At the PET-OMat-S (machine-learned potential) level, ordered Ga0.5Al0.5As0.5Sb0.5 (P3m1, #156) shows a C44 of 26.26 GPa, a Poisson's ratio (Voigt–Reuss–Hill average) of 0.254, a calculated Vickers hardness (empirical relation) of 4.806 GPa, a longitudinal sound speed in the polycrystalline material of 4.597 km/s, a transverse elastic wave velocity in the polycrystal of 2.641 km/s and an elastic Debye temperature θD of 292.2 K.
According to PET-OMat-S (machine-learned potential), RbKO (R-3m) (remark: doubtful: it relaxed to a cell whose proportions differ from the given one's by over 8%) has a C44 of 16.36 GPa, a Poisson's ratio (Voigt–Reuss–Hill average) of 0.276, a longitudinal sound speed in the polycrystalline material of 2.925 km/s, a transverse elastic wave velocity in the polycrystal of 1.627 km/s and an elastic Debye temperature θD of 183.2 K.
According to PET-OMat-S (machine-learned potential), RuIrNi2Si8 (P4/mmm, #123) has a C44 of 53.27 GPa, a Poisson's ratio (Voigt–Reuss–Hill average) of 0.368, a longitudinal sound speed in the polycrystalline material of 5.891 km/s, a transverse elastic wave velocity in the polycrystal of 2.693 km/s and an elastic Debye temperature θD of 371.8 K.
At the GFN1-xTB (tight binding) level, ordered Ga0.6Al0.4P0.8Sb0.2 (R3m, #160) shows a C44 of 27.65 GPa, a Poisson's ratio (Voigt–Reuss–Hill average) of 0.325, a calculated Vickers hardness (empirical relation) of 3.989 GPa, a longitudinal sound speed in the polycrystalline material of 5.277 km/s, a transverse elastic wave velocity in the polycrystal of 2.688 km/s and an elastic Debye temperature θD of 314.8 K.
According to GGA-PBEsol, In2GaN2As (P3m1, #156) has a C44 of 23.31 GPa, a Poisson's ratio (Voigt–Reuss–Hill average) of 0.355, a calculated Vickers hardness (empirical relation) of 4.788 GPa, a longitudinal sound speed in the polycrystalline material of 4.728 km/s, a transverse elastic wave velocity in the polycrystal of 2.239 km/s and an elastic Debye temperature θD of 288.3 K.
According to PET-OMAD-S (machine-learned potential), PbMg2H6 (P4/mmm) has a C44 of 13.44 GPa, a Poisson's ratio (Voigt–Reuss–Hill average) of 0.335, a longitudinal sound speed in the polycrystalline material of 4.119 km/s, a transverse elastic wave velocity in the polycrystal of 2.051 km/s and an elastic Debye temperature θD of 295.5 K.
According to PET-MAD-S 1.6 (machine-learned potential), Ga3BP4 (R3m) has a C44 of 57.63 GPa, a Poisson's ratio (Voigt–Reuss–Hill average) of 0.229, a calculated Vickers hardness (empirical relation) of 9.388 GPa, a longitudinal sound speed in the polycrystalline material of 6.679 km/s, a transverse elastic wave velocity in the polycrystal of 3.958 km/s and an elastic Debye temperature θD of 498.1 K.
According to PET-MAD-S 1.6 (machine-learned potential), ordered Nb2BSn0.5Ge0.5 (P-6m2, #187) has a C44 of 161.3 GPa, a Poisson's ratio (Voigt–Reuss–Hill average) of 0.219, a longitudinal sound speed in the polycrystalline material of 6.267 km/s, a transverse elastic wave velocity in the polycrystal of 3.760 km/s and an elastic Debye temperature θD of 495.2 K.
According to PET-OMat-S (machine-learned potential), ordered GaP0.25As0.25Sb0.5 (P3m1, #156) has a C44 of 27.26 GPa, a Poisson's ratio (Voigt–Reuss–Hill average) of 0.254, a calculated Vickers hardness (empirical relation) of 4.649 GPa, a longitudinal sound speed in the polycrystalline material of 4.323 km/s, a transverse elastic wave velocity in the polycrystal of 2.483 km/s and an elastic Debye temperature θD of 276.7 K.
According to BEEF-vdW, ordered In0.5Ga0.5S0.5Te0.5 (P-3m1, #164) has a C44 of 4.52 GPa and a Poisson's ratio (Voigt–Reuss–Hill average) of 0.255.
At the MACE-MPA-0 (machine-learned potential) level, MgCd2Hg2Se5 (I-4m2) shows a C44 of 20.53 GPa, a Poisson's ratio (Voigt–Reuss–Hill average) of 0.344, a longitudinal sound speed in the polycrystalline material of 3.144 km/s, a transverse elastic wave velocity in the polycrystal of 1.532 km/s and an elastic Debye temperature θD of 164.9 K.
According to PET-OMat-S (machine-learned potential), ordered Al3Mo0.5W0.5Co2 (I4/mmm, #139) has a C44 of 129.6 GPa, a Poisson's ratio (Voigt–Reuss–Hill average) of 0.296, a longitudinal sound speed in the polycrystalline material of 6.373 km/s, a transverse elastic wave velocity in the polycrystal of 3.427 km/s and an elastic Debye temperature θD of 486.4 K.